Computed values

crystal & system & functional & remark & log10 of the prefactor of the reaction from the adsorbed state in s⁻¹ (250 °C) & log10 of the rate constant of the reaction from the adsorbed state in s⁻¹ (250 °C) \\
\hline
methylated amorphous SiO2 (a model of SiOCH), with 2.8 Si-CH3 and 1.4 OH per nm², carrying the product of Ru(chd)(CO)3 → Ru(chd)(CO)2* + CO & reaction Ru(chd)(CO)2* + H2 → RuH(CO)2(chd·H)* (and then RuC8H10O2 leaves to the gas), 1.45 nm² cell, gas at 10 Pa & transition-state theory on r2SCAN+rVV10 & not checked against measurements; one patch of a glass that a learned potential made; the slab may have a lower form & 9.8 & 6.5 \\
clean Ru(0001) & reaction [C4H7O2]* + HfCl4 → Cl* + [C4H7O2]HfCl3* at a full inhibitor layer of butanoic acid (bound by nPrCOOH → C4H7O2* + ½ H2; 6.3 per nm²), less one molecule per cell,, 1.57 nm² cell, gas at 10 Pa & transition-state theory on r2SCAN+rVV10 & not checked against measurements; from a constrained structure, not a true saddle; the top may be a constrained point on the way into the layer; with estimated vibrations & 12.6 & -1.9 \\